- GaNi2Sb (Pmn2_1, #31), +1.2% [001] uniaxial strain: DFT (PBE) D(E) averaged from about 0.2 eV below to about 0.2 eV above EF 0.325 states/eV per atom
- NbHf2Y (Pmm2, #25), in the ScHf2Nb lattice: r2SCAN meta-GGA D(E) averaged from about 0.2 eV below to about 0.2 eV above EF 0.830 states/eV per atom, ⟨vF⟩ 3.144 10⁵ m/s